DFT results

- TaPd8 in I4/mmm: PBEsol (remark: without LO-TO splitting) maximum zone-center phonon frequency (no LO-TO splitting) 219 cm-1